Relaxed structures from a DFT study of these cases:
- an O vacancy with added 2 H near the interface of HfO2/SiO2 on Si0.75Ge0.25(001) strained to Si
- an O vacancy near the interface of HfO2/SiO2 on Si0.75Ge0.25(001) strained to Si

They can include metastable forms and reference structures, such as a clean host or a free molecule. Learned potentials proposed many of the starting structures, and made any amorphous part.

A periodic cell (Ge22H6Hf33O129Si100, charge +4), relaxed in r2SCAN:
290
Lattice="10.8885 0 0 0 10.8885 0 1.0626 -0.3853 38.1647" pbc="T T T"
O 2.838 2.721 0.104
Si 4.04 3.822 0.202
O 8.31 8.086 0.167
Si 9.468 9.227 0.191
Si 1.581 1.71 0.286
Si 1.988 7.003 0.267
Si 4.062 9.345 0.258
Si 7.493 1.754 0.443
Si 7.205 6.923 0.372
Si 9.135 3.524 0.452
Ge 2.808 0.004 1.547
Si 0.237 8.085 1.506
Si 8.487 0.006 1.634
Si 5.67 2.719 1.602
Si 3.047 5.452 1.644
Ge 5.574 8.123 1.63
Ge 8.293 5.322 1.74
Ge 10.931 2.698 1.764
Si 4.277 1.322 2.916
Si 9.793 6.731 2.938
Ge 6.997 9.558 2.949
Ge 1.535 4.15 2.974
Si 1.499 9.468 2.971
Si 6.896 4.031 3.134
Si 4.313 6.752 3.103
Si 9.739 1.24 3.172
Si 5.584 -0.022 4.387
Ge 2.906 2.672 4.374
Si 8.319 2.653 4.446
Si 0.165 5.432 4.448
Si 2.886 8.139 4.384
Ge 8.376 8.096 4.358
Si 5.623 5.411 4.52
Si 0.227 10.783 4.48
Si 1.537 6.776 5.75
Si 1.556 1.303 5.809
Si 6.947 1.297 5.756
Si 4.231 4.042 5.784
Si 9.704 4.029 5.794
Si 7.011 6.768 5.824
Si 4.256 9.484 5.776
Si 9.707 9.452 5.773
Si 2.93 -0.029 7.186
Ge 5.572 2.643 7.167
Si 11.067 2.663 7.187
Ge 2.865 5.397 7.193
Si 8.374 5.407 7.19
Si 5.626 8.127 7.187
Ge 11.024 8.065 7.185
Ge 8.315 10.813 7.168
Si 9.697 1.297 8.536
Ge 6.962 4.048 8.537
Si 4.281 6.744 8.549
Ge 1.52 9.488 8.531
Si 4.25 1.3 8.607
Si 1.51 4.019 8.588
Si 9.686 6.719 8.625
Si 6.964 9.463 8.595
Si 10.996 -0.082 9.932
Si 5.64 -0.037 9.977
Ge 8.307 2.625 9.971
Si 2.907 2.699 9.962
Si 5.586 5.375 9.965
Si 11.053 5.358 9.995
Ge 2.898 8.09 9.959
Si 8.323 8.108 9.979
Si 1.506 1.282 11.18
Si 9.656 4.007 11.319
Si 6.939 6.733 11.289
Si 4.273 9.492 11.278
Si 6.953 1.292 11.432
Si 4.284 4.021 11.401
Si 1.528 6.719 11.355
Si 9.661 9.475 11.379
Ge 2.884 -0.005 12.611
Ge 10.988 2.517 12.609
Si 2.931 5.423 12.74
Ge 8.278 5.373 12.723
Ge 5.57 8.095 12.691
Si 11.062 8.1 12.707
Si 8.298 -0.073 12.815
Si 5.622 2.655 12.854
Ge 1.514 3.938 13.898
Si 1.584 9.464 13.999
Si 9.691 6.769 14.059
Si 4.223 1.24 14.156
Si 9.721 1.195 14.19
Si 4.2 6.819 14.189
Ge 6.896 9.455 14.206
Si 6.966 4.035 14.251
Si 10.913 5.158 15.214
Si 2.551 2.387 15.324
Si 8.724 2.921 15.422
Si 3.231 8.626 15.443
Si 5.012 10.31 15.447
Si 0.498 0.016 15.477
Si 5.833 5.752 15.491
Si 8.15 7.867 15.455
O 1.512 1.238 15.886
O 9.858 4.048 15.893
O 7.055 6.745 15.948
H 0.899 5.756 16.247
O 2.976 3.239 16.642
H 8.766 8.461 16.673
O 8.23 2.201 16.806
H 5.352 10.697 16.846
O 5.004 5.489 16.876
O 11.227 10.045 16.931
O 2.483 8.45 16.98
O 10.142 6.018 17.893
Si 1.439 9.304 17.86
O 6.558 3.794 17.962
Si 7.832 2.849 18.231
Si 2.635 3.332 18.212
Si 5.305 4.77 18.286
O 1.102 3.967 18.411
O 9.234 3.601 18.742
Si 10.517 4.555 18.653
O 3.869 4.196 18.823
O 2.682 1.871 18.855
O 0.534 8.18 19.023
O 2.12 10.199 18.991
Si 10.239 6.917 19.228
O 7.274 1.767 19.251
O 5.896 5.735 19.44
Si 2.15 0.727 19.855
O 9.017 7.686 19.91
H 11.363 8.68 19.91
O 10.613 5.508 20.118
O 6.596 10.235 20.14
O 0.62 1.078 20.194
Si 7.466 0.703 20.446
O 9.067 0.424 20.467
Si 6.391 5.412 20.952
O 3.036 0.607 21.174
Si 10.279 1.179 21.224
O 7.875 4.828 21.195
Si 9.209 8.221 21.478
Hf 5.968 9.001 21.519
O 10.506 9.121 21.46
O 10.04 2.757 21.596
O 5.328 4.359 21.608
O 6.424 6.901 21.625
O 3.227 5.869 21.796
O 7.092 1.3 21.881
Hf 9.728 4.65 22.012
O 4.131 8.359 21.993
O 1.544 7.847 22.24
O 7.901 8.838 22.245
O 2.928 3.23 22.368
Si 3.918 4.504 22.36
O 9.423 6.843 22.355
Si 3.001 7.309 22.498
O 10.598 0.469 22.655
O 5.304 10.454 22.782
Hf 3.229 1.166 23.09
O 11.356 4.92 23.218
Hf 0.678 9.386 23.27
Hf 7.581 6.797 23.484
O 2.519 10.068 23.496
Hf 6.581 0.945 23.768
O 1.513 1.881 23.842
O 4.97 2.116 23.846
O 6.525 5.169 23.936
O 3.85 4.772 23.995
O 8.919 4.915 23.967
O 8.486 2.085 24.139
O 3.335 7.347 24.169
O 5.879 7.746 24.17
Hf 1.88 3.899 24.32
Hf 4.414 9.308 24.311
Hf 10.441 1.543 24.466
O 11.474 7.905 24.733
Hf 10.455 6.114 24.852
O 8.735 7.486 24.961
O 6.239 10.201 25.049
O 10.749 10.533 24.964
Hf 7.529 3.692 25.099
Hf 5.061 6.035 25.13
O 3.744 0.433 25.231
O 11.074 3.248 25.462
O 1.418 5.579 25.563
O 6.651 1.742 25.75
O 2.784 3.057 26.009
O 5.644 4.129 25.976
Hf 4.655 2.307 26.141
Hf 2.156 7.396 26.117
O 3.733 8.824 26.192
O 6.718 6.305 26.469
O 3.765 6.102 26.649
O 9.854 6.047 26.74
O 8.607 9.74 26.667
O 9.924 1.473 26.942
Hf 6.792 10.597 26.938
O 1.471 0.824 26.993
O 8.064 3.785 26.982
Hf 8.312 7.592 26.965
O 1.281 9.137 27.031
Hf 10.498 10.383 26.992
Hf 3.021 10.501 27.074
Hf 1.039 2.769 27.323
O 4.815 0.678 27.53
O 6.515 8.762 27.733
Hf 6.532 4.854 27.964
O 5.097 3.241 28.185
O 1.913 6.948 28.208
O 9.972 7.983 28.209
O 7.399 1.038 28.348
O 10.446 3.915 28.326
Hf 8.923 2.474 28.448
O 2.397 3.801 28.445
Hf 3.308 5.59 28.63
O 8.046 6.128 28.66
Hf 9.98 5.851 28.899
O 5.237 6.252 28.982
O 2.771 9.731 29.024
O 10.631 10.396 29.035
Hf 0.828 8.539 29.159
Hf 5.717 1.716 29.382
O 0.987 1.904 29.458
O 7.345 3.433 29.488
Hf 5.798 8.227 29.552
O 5.489 10.42 29.857
O 3.795 1.475 30.012
Hf 2.435 2.955 30.346
O 11.1 6.932 30.264
O 9.337 1.909 30.36
O 2.974 5.092 30.517
O 7.408 8.108 30.527
Hf 10.941 0.537 30.745
Hf 3.657 10.332 30.663
O 9.571 4.676 30.857
O 4.399 8.401 30.997
O 0.901 9.373 31.051
O 5.873 2.537 31.349
Hf 7.965 3.259 31.495
O 2.005 0.863 31.723
O 1.089 3.684 31.759
Si 10.609 4.494 32.076
Si 7.735 8.378 32.089
O 3.523 3.358 32.222
O 7.099 4.933 32.188
Hf 11.18 7.857 32.3
O 9.91 0.132 32.412
O 2.409 7.202 32.412
O 9.193 7.821 32.377
O 7.502 9.943 32.389
Si 4.873 2.599 32.645
Hf 2.537 5.173 32.595
O 7.814 1.705 32.711
O 11.261 5.795 32.763
O 3.261 9.829 32.816
O 6.511 7.588 32.916
Si 8.418 0.248 33.021
O 4.319 1.107 33.015
Si 2.803 0.471 33.114
O 4.74 5.926 33.067
Hf 4.075 7.93 33.111
O 9.78 3.564 33.163
Si 6.391 5.924 33.216
O 5.465 3.318 33.987
O 11.214 8.706 34.094
O 1.962 0.759 34.426
O 8.248 0.047 34.641
O 2.452 5.153 34.556
O 7.197 5.805 34.632
Si 9.99 3.402 34.823
O 3.436 7.566 34.967
O 11.515 2.856 35.179
O 8.802 2.474 35.379
O 9.655 4.877 35.384
O 9.27 7.433 35.402
Si 1.966 1.942 35.541
O 3.498 2.524 35.473
Si 5.123 2.779 35.501
Si 10.769 8.1 35.509
O 6.199 1.55 35.647
Si 8.504 6.017 35.577
Si 2.449 6.404 35.573
Si 7.809 1.213 35.662
O 11.838 6.946 35.881
O 5.44 3.755 36.782
O 10.809 9.165 36.778
O 1.853 1.246 37.011
O 2.847 5.805 37.047
O 7.889 5.92 37.089
O 8.127 0.725 37.169
H 5.775 9.539 37.221
H 10.719 3.604 37.319
O 4.01 7.858 37.981

A periodic cell (Ge22H6Hf33O129Si100, charge +2), relaxed in r2SCAN:
290
Lattice="10.8885 0 0 0 10.8885 0 1.0626 -0.3853 38.1647" pbc="T T T"
O 2.862 2.744 0.063
O 8.334 8.111 0.129
Si 4.062 3.846 0.22
Si 9.492 9.252 0.213
Si 1.61 1.732 0.316
Si 2.017 7.042 0.294
Si 4.091 9.37 0.287
Si 7.226 6.958 0.408
Si 7.52 1.788 0.48
Si 9.162 3.557 0.486
Ge 2.845 0.04 1.543
Si 0.265 8.121 1.509
Si 8.528 0.036 1.638
Si 5.695 2.757 1.608
Si 3.087 5.487 1.641
Ge 5.61 8.16 1.638
Ge 8.325 5.371 1.744
Ge 0.088 2.736 1.762
Si 4.316 1.357 2.943
Ge 1.579 4.188 3.003
Si 9.832 6.77 2.975
Si 1.544 9.505 2.979
Ge 7.043 9.593 2.98
Si 6.937 4.07 3.142
Si 4.357 6.784 3.116
Si 9.788 1.275 3.176
Si 5.637 0.023 4.383
Ge 2.957 2.717 4.369
Si 8.371 2.695 4.435
Si 0.228 5.486 4.447
Ge 8.429 8.143 4.364
Si 2.938 8.181 4.379
Si 5.675 5.453 4.524
Si 0.281 10.827 4.477
Si 1.614 1.347 5.818
Si 7.005 1.348 5.766
Si 4.285 4.086 5.8
Si 9.761 4.074 5.793
Si 1.596 6.833 5.768
Si 7.067 6.81 5.84
Si 4.313 9.528 5.782
Si 9.772 9.504 5.792
Si 2.995 0.022 7.182
Ge 8.387 -0.011 7.157
Si 0.237 2.712 7.179
Ge 5.643 2.698 7.159
Ge 2.936 5.465 7.181
Si 8.44 5.451 7.188
Ge 0.215 8.129 7.187
Si 5.685 8.177 7.187
Si 9.771 1.35 8.556
Si 4.325 1.351 8.603
Si 1.573 4.086 8.569
Ge 7.033 4.094 8.562
Si 4.347 6.799 8.572
Si 9.757 6.781 8.615
Ge 1.609 9.542 8.569
Si 7.042 9.519 8.582
Si 11.074 -0.026 9.938
Si 2.981 2.773 9.919
Si 5.727 0.013 9.957
Ge 8.391 2.68 9.988
Si 5.668 5.443 9.968
Si 11.128 5.434 9.972
Ge 3 8.152 9.999
Si 8.398 8.166 9.963
Si 1.592 1.373 11.153
Si 9.738 4.106 11.319
Si 7.021 6.813 11.31
Si 4.419 9.553 11.325
Si 7.032 1.316 11.44
Si 4.345 4.09 11.381
Si 1.587 6.781 11.37
Si 9.732 9.511 11.386
Ge 3.001 0.093 12.54
Ge 11.096 2.643 12.559
Si 3.01 5.499 12.733
Ge 8.365 5.479 12.736
Si 11.121 8.152 12.739
Si 8.378 -0.062 12.839
Si 5.686 2.711 12.803
Ge 5.745 8.171 12.793
Ge 1.615 4.022 13.916
Si 1.685 9.577 13.901
Si 4.34 1.29 14.124
Si 9.803 1.306 14.071
Si 7.042 4.077 14.197
Si 9.786 6.802 14.173
Si 4.256 6.92 14.205
Ge 7.107 9.478 14.445
Si 0.565 0.163 15.297
Si 2.68 2.448 15.27
Si 10.977 5.142 15.279
Si 8.753 2.92 15.366
Si 5.791 5.675 15.44
Si 3.279 8.766 15.408
Si 5.105 10.383 15.474
O 1.601 1.33 15.789
O 9.871 4.034 15.862
Si 8.472 7.872 15.858
O 7.095 6.72 16.21
H 0.861 5.759 16.38
O 3.083 3.248 16.63
O 8.176 2.136 16.686
O 11.14 10.23 16.697
H 5.319 -0.061 16.883
O 5.071 5.422 16.886
O 2.461 8.659 16.868
H 6.817 6.799 17.138
Si 1.219 9.348 17.674
O 6.438 3.548 17.971
O 9.936 5.846 18.063
Si 9.669 7.448 18.142
Si 7.802 2.686 18.161
Si 2.552 3.322 18.154
O 1.024 3.923 18.23
Si 5.26 4.608 18.278
O 11.102 8.203 18.26
O 9.167 3.424 18.687
O 2.614 1.851 18.799
O 3.79 4.174 18.827
Si 10.448 4.452 18.769
O 1.835 10.206 18.906
O 7.3 1.524 19.143
O 5.946 5.578 19.386
O 8.851 7.727 19.579
Si 1.989 0.709 19.743
O 11.382 1.228 20.117
O 6.516 10.091 20.161
O 10.686 4.777 20.326
Si 7.41 0.551 20.415
O 9.014 0.247 20.515
Si 6.379 5.259 20.923
O 2.842 0.54 21.102
H 11.286 8.25 21.145
Si 10.243 1.013 21.209
O 7.801 4.565 21.212
Si 9.1 7.976 21.169
O 10.494 8.824 21.331
O 5.242 4.276 21.561
O 6.429 6.763 21.565
Hf 5.924 8.873 21.57
O 7.023 1.19 21.837
O 3.131 5.799 21.773
O 4.065 8.249 21.754
Hf 9.698 4.471 21.947
O 9.969 2.417 22.043
O 9.301 6.626 22.087
O 7.947 8.693 22.095
O 1.505 7.809 22.24
O 2.873 3.166 22.333
Si 3.847 4.448 22.321
Si 2.982 7.265 22.427
O 10.706 0.155 22.515
O 5.187 10.401 22.776
Hf 3.194 1.089 22.978
O 11.268 4.824 23.26
Hf 0.662 9.324 23.347
Hf 7.606 6.716 23.416
O 2.496 9.986 23.528
Hf 6.498 0.913 23.744
O 1.503 1.796 23.766
O 4.891 2.068 23.803
O 6.458 5.134 23.884
O 3.79 4.728 23.959
O 8.841 4.916 24.034
O 5.862 7.75 24.011
Hf 10.373 1.563 24.137
O 3.334 7.337 24.1
O 8.351 2.032 24.153
Hf 1.839 3.822 24.287
Hf 4.397 9.306 24.381
O 11.436 7.848 24.765
Hf 10.41 6.029 24.876
O 8.733 7.479 24.892
O 10.667 10.625 24.915
O 6.235 10.165 25.037
Hf 7.461 3.673 25.088
Hf 5.022 6.02 25.056
O 3.734 0.364 25.258
O 10.994 3.099 25.383
O 1.376 5.504 25.571
O 6.551 1.704 25.754
O 5.578 4.114 25.944
O 2.704 3.004 25.985
Hf 4.586 2.284 26.147
Hf 2.12 7.336 26.128
O 3.703 8.757 26.223
O 6.672 6.315 26.403
O 3.732 6.054 26.601
O 9.786 6.02 26.739
O 8.598 9.755 26.662
Hf 6.787 -0.264 26.934
Hf 8.283 7.593 26.92
O 1.463 0.793 27.025
O 7.99 3.772 26.977
O 1.238 9.12 27.011
Hf 10.49 10.445 26.971
O 9.925 1.488 27.146
Hf 2.994 10.459 27.1
Hf 0.938 2.727 27.297
O 4.767 0.674 27.55
O 6.493 8.781 27.721
Hf 6.473 4.865 27.933
O 5.025 3.256 28.173
O 1.88 6.916 28.186
O 9.916 7.937 28.209
O 10.395 3.94 28.325
O 7.346 1.063 28.356
O 2.318 3.762 28.425
Hf 8.868 2.519 28.512
Hf 3.264 5.534 28.604
O 7.966 6.146 28.628
Hf 9.904 5.859 28.92
O 5.18 6.258 28.947
O 2.735 9.696 29.038
O 10.591 10.35 29.028
Hf 11.665 8.521 29.15
Hf 5.659 1.728 29.385
O 0.916 1.887 29.474
O 7.262 3.467 29.509
Hf 5.762 8.226 29.539
O 5.451 10.426 29.862
O 3.738 1.467 30.008
Hf 2.369 2.941 30.342
O 11.066 6.916 30.255
O 9.275 1.914 30.396
O 2.94 5.07 30.493
O 7.357 8.107 30.535
Hf 10.889 0.508 30.746
Hf 3.622 10.325 30.677
O 9.514 4.682 30.86
O 4.379 8.402 30.995
O 11.741 9.358 31.046
O 5.82 2.531 31.357
Hf 7.903 3.256 31.53
O 1.945 0.848 31.728
O 1.039 3.691 31.75
Si 10.558 4.495 32.079
Si 7.694 8.376 32.099
O 3.472 3.35 32.222
O 7.064 4.936 32.214
Hf 11.148 7.855 32.321
O 9.86 0.124 32.415
O 2.381 7.191 32.396
O 9.158 7.82 32.361
O 7.461 9.938 32.409
Hf 2.496 5.166 32.605
O 7.761 1.694 32.724
Si 4.82 2.591 32.657
O 11.22 5.795 32.761
O 3.209 9.818 32.809
O 6.477 7.587 32.93
Si 8.376 0.244 33.047
O 4.268 1.089 32.991
Si 2.749 0.461 33.122
O 4.711 5.923 33.08
Hf 4.042 7.922 33.119
O 9.739 3.566 33.166
Si 6.361 5.924 33.252
O 5.432 3.304 33.986
O 11.184 8.711 34.094
O 1.931 0.756 34.441
O 2.428 5.172 34.555
O 8.222 0.051 34.663
O 7.173 5.816 34.657
Si 9.969 3.409 34.84
O 3.399 7.579 34.956
O 11.497 2.856 35.169
O 8.773 2.481 35.365
O 9.633 4.889 35.376
O 9.249 7.446 35.39
O 3.478 2.529 35.451
Si 5.105 2.783 35.523
Si 10.745 8.115 35.529
O 6.18 1.548 35.649
Si 1.949 1.941 35.567
Si 8.486 6.032 35.611
Si 2.426 6.414 35.596
Si 7.791 1.22 35.696
O 11.807 6.942 35.86
O 5.443 3.776 36.773
O 10.822 9.183 36.777
O 1.86 1.255 37.03
O 2.844 5.845 37.059
O 7.891 5.942 37.117
O 8.135 0.76 37.194
H 5.811 9.559 37.248
H 10.715 3.61 37.328
O 4.042 7.885 37.967

A periodic cell (Ge22H6Hf33O129Si100, charge +2), relaxed in r2SCAN:
290
Lattice="10.8885 0 0 0 10.8885 0 1.0626 -0.3853 38.1647" pbc="T T T"
O 2.854 2.77 0.084
O 8.324 8.139 0.143
Si 4.059 3.868 0.222
Si 9.488 9.276 0.211
Si 1.603 1.756 0.324
Si 2.012 7.065 0.297
Si 4.085 9.396 0.29
Si 7.218 6.983 0.408
Si 7.515 1.81 0.488
Si 9.156 3.581 0.492
Ge 2.838 0.065 1.548
Si 0.258 8.144 1.51
Si 8.527 0.059 1.643
Si 5.689 2.781 1.613
Si 3.084 5.511 1.643
Ge 5.603 8.185 1.641
Ge 8.317 5.396 1.746
Ge 0.08 2.76 1.769
Si 4.308 1.382 2.946
Ge 1.572 4.216 3.004
Si 9.824 6.796 2.975
Si 1.535 9.529 2.979
Ge 7.035 9.619 2.98
Si 6.929 4.096 3.144
Si 4.35 6.81 3.119
Si 9.781 1.3 3.182
Si 5.629 0.048 4.384
Ge 2.948 2.743 4.369
Si 8.362 2.72 4.437
Si 0.219 5.512 4.447
Si 2.929 8.206 4.379
Ge 8.42 8.168 4.364
Si 0.275 -0.037 4.479
Si 5.667 5.479 4.527
Si 1.605 1.373 5.818
Si 6.995 1.374 5.766
Si 4.275 4.112 5.8
Si 9.752 4.101 5.793
Si 7.058 6.836 5.84
Si 1.585 6.86 5.768
Si 9.762 9.53 5.792
Si 4.303 9.553 5.781
Si 2.985 0.047 7.181
Ge 8.377 0.016 7.155
Si 0.227 2.739 7.176
Ge 5.63 2.722 7.159
Ge 2.925 5.491 7.178
Si 8.43 5.478 7.188
Ge 0.204 8.155 7.187
Si 5.674 8.202 7.184
Si 4.313 1.374 8.603
Si 9.759 1.378 8.554
Si 1.562 4.112 8.564
Ge 7.018 4.121 8.559
Si 4.335 6.826 8.57
Si 9.745 6.807 8.614
Si 7.031 9.544 8.576
Ge 1.596 9.571 8.567
Si 11.062 0.004 9.937
Si 2.967 2.799 9.915
Si 5.716 0.033 9.954
Ge 8.375 2.707 9.982
Si 5.651 5.467 9.966
Si 11.118 5.46 9.967
Ge 2.987 8.178 9.996
Si 8.385 8.194 9.958
Si 1.578 1.405 11.153
Si 9.725 4.134 11.31
Si 7.005 6.842 11.302
Si 4.404 9.579 11.325
Si 7.017 1.341 11.433
Si 4.325 4.114 11.379
Si 1.577 6.807 11.366
Si 9.717 9.541 11.38
Ge 2.991 0.126 12.537
Ge 11.077 2.674 12.556
Si 2.991 5.521 12.736
Ge 8.348 5.506 12.723
Si 11.112 8.185 12.726
Si 8.368 -0.028 12.835
Si 5.667 2.73 12.792
Ge 5.721 8.181 12.791
Ge 1.586 4.053 13.921
Si 1.677 9.605 13.889
Si 4.32 1.325 14.129
Si 9.79 1.338 14.072
Si 7.03 4.094 14.173
Si 9.78 6.829 14.154
Si 4.244 6.925 14.218
Ge 7.071 9.518 14.425
Si 0.554 0.189 15.286
Si 2.656 2.484 15.272
Si 10.944 5.17 15.288
Si 8.726 2.949 15.363
Si 5.785 5.665 15.438
Si 3.263 8.778 15.394
Si 5.077 10.409 15.473
O 1.589 1.353 15.792
Si 8.434 7.901 15.806
O 9.823 4.081 15.871
O 7.097 6.731 16.187
H 0.781 5.804 16.414
O 3.043 3.319 16.612
O 8.132 2.158 16.666
O 11.119 10.235 16.672
O 2.435 8.653 16.843
H 5.304 -0.048 16.884
O 5.144 5.373 16.907
H 6.857 6.744 17.128
Si 1.214 9.372 17.652
Si 2.524 3.367 18.145
O 6.376 3.428 18.084
Si 9.679 7.48 18.081
Si 7.788 2.626 18.177
O 0.987 3.957 18.22
O 9.858 5.888 18.21
O 11.088 8.229 18.248
Si 5.261 4.572 18.318
O 2.627 1.88 18.743
O 9.137 3.418 18.672
O 3.758 4.217 18.824
Si 10.416 4.438 18.821
O 1.845 10.244 18.848
O 7.393 1.365 19.087
O 5.971 5.536 19.414
H 8.1 8.673 19.522
Si 2.015 0.737 19.698
O 8.786 7.959 19.657
O 11.422 1.286 20.075
O 6.782 9.854 20.105
Si 7.524 0.426 20.39
O 10.682 4.709 20.369
O 9.128 0.205 20.542
O 2.894 0.528 21.026
Si 6.391 5.173 20.956
Si 10.348 1.005 21.222
O 7.812 4.477 21.217
Si 9.17 8.03 21.42
O 5.259 4.169 21.565
O 6.43 6.67 21.61
Hf 5.928 8.761 21.59
O 10.428 8.906 21.592
O 7.031 1.054 21.774
O 3.187 5.713 21.801
O 4.073 8.156 21.786
O 9.984 2.387 22.048
Hf 9.695 4.42 22.004
O 9.264 6.563 22.1
O 2.862 3.094 22.312
Si 3.864 4.347 22.335
O 1.506 7.653 22.315
O 7.88 8.609 22.26
O 10.942 0.221 22.506
Si 2.986 7.167 22.468
O 5.255 10.286 22.752
Hf 3.154 1.003 22.939
O 11.275 4.791 23.284
Hf 0.675 9.201 23.271
O 2.552 9.911 23.441
Hf 7.59 6.641 23.488
Hf 6.555 0.822 23.71
O 4.896 1.947 23.747
O 1.559 1.769 23.847
O 6.455 5.027 23.928
O 3.817 4.599 23.985
Hf 10.41 1.5 24.144
O 8.374 1.966 24.127
O 8.848 4.875 24.067
O 3.368 7.242 24.141
O 5.859 7.668 24.051
Hf 1.828 3.791 24.314
Hf 4.383 9.232 24.371
O 11.453 7.805 24.812
Hf 10.431 6.003 24.907
O 8.747 7.448 24.915
O 10.631 10.565 24.898
O 6.211 10.137 25.047
Hf 7.471 3.599 25.14
Hf 5.019 5.935 25.092
O 3.7 0.302 25.211
O 10.987 3.058 25.397
O 1.386 5.457 25.605
O 6.57 1.662 25.7
Hf 4.532 2.192 25.895
O 2.7 2.982 26.028
O 5.568 4.013 26.025
Hf 2.14 7.295 26.177
O 3.707 8.749 26.234
O 6.686 6.282 26.408
O 3.756 6.015 26.627
O 8.584 9.763 26.667
O 9.785 5.984 26.761
Hf 6.8 -0.258 26.937
Hf 8.292 7.586 26.932
O 1.441 0.763 27.001
O 7.983 3.755 27.018
O 1.269 9.104 27.028
Hf 10.503 10.403 26.962
Hf 2.99 10.461 27.106
O 9.906 1.443 27.167
Hf 0.924 2.702 27.323
O 4.684 0.864 27.498
O 6.496 8.79 27.704
Hf 6.497 4.915 28.005
O 1.936 6.883 28.215
O 9.957 7.94 28.166
O 7.26 1.126 28.341
O 10.375 3.91 28.341
Hf 8.864 2.491 28.526
O 4.907 3.639 28.535
O 2.243 3.766 28.457
Hf 3.37 5.45 28.637
O 7.998 6.181 28.661
Hf 9.932 5.845 28.918
O 5.218 6.365 28.97
O 2.743 9.72 29.044
O 10.604 10.324 29.028
Hf 0.815 8.5 29.146
Hf 5.594 1.883 29.354
O 0.909 1.859 29.483
O 7.29 3.482 29.53
Hf 5.767 8.301 29.546
O 5.413 10.463 29.787
O 3.727 1.5 30.033
O 11.056 6.92 30.259
O 9.264 1.881 30.411
Hf 2.343 2.952 30.355
O 2.913 5.088 30.517
O 7.378 8.175 30.527
Hf 10.888 0.481 30.746
Hf 3.627 10.355 30.683
O 9.525 4.67 30.875
O 4.403 8.456 31.032
O 0.877 9.35 31.046
O 5.836 2.518 31.372
Hf 7.915 3.245 31.545
O 1.936 0.853 31.74
O 1.039 3.687 31.788
Si 10.562 4.501 32.1
Si 7.7 8.393 32.099
O 3.483 3.365 32.223
O 7.065 4.927 32.224
Hf 11.15 7.862 32.318
O 9.864 0.102 32.426
O 2.386 7.202 32.404
O 9.161 7.832 32.366
O 7.451 9.945 32.45
Hf 2.505 5.176 32.615
Si 4.822 2.594 32.66
O 7.781 1.701 32.763
O 11.224 5.805 32.772
O 3.198 9.828 32.835
O 6.484 7.585 32.914
O 4.258 1.098 32.999
Si 8.387 0.244 33.069
Si 2.739 0.468 33.133
O 4.712 5.932 33.09
Hf 4.044 7.939 33.121
O 9.737 3.58 33.191
Si 6.363 5.93 33.247
O 5.432 3.306 33.992
O 11.19 8.717 34.098
O 1.923 0.776 34.453
O 2.426 5.184 34.571
O 8.243 0.059 34.691
O 7.174 5.831 34.659
Si 9.966 3.426 34.859
O 3.402 7.594 34.968
O 11.495 2.876 35.194
O 8.775 2.498 35.397
O 9.63 4.906 35.4
O 9.25 7.463 35.401
O 3.48 2.538 35.47
Si 5.107 2.79 35.526
Si 10.748 8.129 35.53
Si 1.947 1.958 35.576
Si 8.482 6.05 35.613
Si 2.428 6.431 35.601
Si 7.795 1.232 35.708
O 6.183 1.557 35.663
O 11.81 6.961 35.881
O 5.443 3.786 36.778
O 10.817 9.203 36.779
O 1.856 1.273 37.043
O 2.846 5.863 37.069
O 7.88 5.969 37.121
O 8.128 0.772 37.213
H 10.716 3.638 37.34
H 5.805 9.586 37.253
O 4.033 7.913 37.978
